Computed values

hexagonal TaMn$_{2}$ (space group P6$_{3}$/mmc); DFT (PBEsol); ρ 12.71 g/cm3; average nearest-neighbor distance 2.475 Å; a-axis length 4.746 Å; c-axis lattice parameter 7.792 Å; average Ta-site bond length (16 nearest neighbors) 2.815 Å [observed: a = 4.86, c = 7.94 Å (MgZn2 type (C14))]
orthorhombic MgAl$_{3}$ (space group Cmmm), (001) biaxial strain, ε = +3%; MEAM (force field); volume per atom 19 A^3/atom
tetragonal GeS2 (space group I-42d); DFT (PBEsol) (remark: without LO-TO splitting); highest-frequency Γ mode without LO–TO splitting 402 1/cm
orthorhombic BaPbTi$_{2}$O$_{6}$ (space group Pmm2), under +1.5% shear between [001] and [010]; DFT (PBEsol); strain energy 0.721 meV/atom; shear stress τ 1.227 GPa
orthorhombic Ga$_{2}$AlAs$_{3}$ (space group Imm2); GFN1-xTB (tight binding); lowest zone-center optical phonon frequency (negative if imaginary) 60.84 1/cm
rhombohedral Cd$_{2}$SSe (space group R$\bar{3}$m), pressurized to 2 GPa; PET-OMat-S (machine-learned potential); volume per atom 22 A^3/atom
cubic Rb$_{3}$ScCl$_{6}$ (space group Fm$\bar{3}$m); SCAN; calculated minimum direct band gap 4.679 eV
Au4InSb (space group F-43m); DFT (PBEsol); a-axis length 7.851 Å; ρ 14.06 g/cm3; average nearest-neighbor distance 2.935 Å; shortest Sb–neighbor distance in the first coordination shell 3.255 Å; maximum distance from Sb to its first-shell neighbors 3.400 Å
NaCl-type SmO, pressurized to 3 GPa; DFT (PBE); total magnetic moment per atom 2.9 μ_B/atom
hexagonal CaCdAsBr (space group P$\bar{6}$m2); DFT (PBEsol) (remark: doubtful); elastic tensor component C$_{44}$ 8.71 GPa; ν (Hill average) 0.378; polycrystalline longitudinal sound velocity 3.539 km/s; polycrystalline shear wave velocity 1.566 km/s; elastic Debye temperature θ$_{D}$ 169.6 K
orthorhombic Sr$_{2}$HfZrO$_{6}$ (space group Pmm2); MACE-MPA-0 (machine-learned potential); volume per atom 15 A^3/atom
trigonal GaAl$_{2}$As$_{3}$ (space group P3m1), (0001) biaxial strain, ε = -2.4%; r2SCAN meta-GGA (remark: without LO-TO splitting); highest-frequency Γ mode without LO–TO splitting 389 1/cm
Mn3Rh3Sn2 (space group P4mm), on the lattice of Mn3Fe3Sn2; DFT (PBEsol); electronic density of states near the Fermi level (within about 0.2 eV) 0.893 states/eV per atom; spin polarization around the Fermi energy -2.14 %; largest atomic spin magnetic moment 2.405 Bohr magnetons
In2GaAlN4 (space group Cm), +2% biaxial strain in the (001) plane; DFT (PBE); a-axis length 12.62 Å; b-axis lattice constant 3.428 Å; c-axis lattice parameter 5.829 Å; ρ 5.749 g/cm3; average nearest-neighbor distance 2.007 Å; shortest Al–neighbor distance in the first coordination shell 1.888 Å
TaW3Ag (space group Cm); DFT (PBE) (remark: doubtful: the average over energy may be far from the value at the Fermi level itself, and can even change the other way); electronic density of states near the Fermi level (within about 0.2 eV) 0.649 states/eV per atom
tetragonal Sr$_{3}$HfZrO$_{7}$ (space group I4mm), at the lattice parameters of Sr$_{3}$HfTiO$_{7}$; WC; directionally averaged hole effective mass (harmonic mean) 1.299 m₀